Compound & System & Theory & Remark & Result \\
\hline
α-cristobalite SiO2(101) with 4.9 single silanols per nm² & band of the C-H stretch of CH2 bonded to C and N (the lower in wavenumber of 2 such; one mode per cell) at the reacting site after the step O-H* + Hf(NEtMe)4 → O-Hf(NEtMe)3* + HNEtMe, 1.6 nm² cell & rev-vdW-DF2 & such values missed their lab check in r2SCAN+rVV10; the product may have lower forms & harmonic frequency 2835 cm^-1 \\
otherwise hydrogen-terminated Si(110) surface & band of the scissor of SiH2 bonded to two Si (one mode per cell) at the reacting site after the step Si2H6(g) → Si2H5* + H* (at two bonded surface atoms (bare Si and bare Si)), 1.3 nm² supercell & r²SCAN+rVV10 & the product may have lower forms & harmonic frequency 909 cm^-1; harmonic wavenumber ν̃ of the deuterated analogue (D instead of H) 661 cm^-1 \\